Simulation summary

| Formula | Symmetry | Case | Method | Mean outward NN displacement Δr around the defect [Å] | Largest host-atom relaxation distance [Å] |
|---|---|---|---|---|---|
| tetragonal InAl₅ | P4/mmm | neutral In antisite on the Al site (In_Al) (site 2 of 3), supercell of 54 atoms | r2SCAN | 0.073 | 0.102 |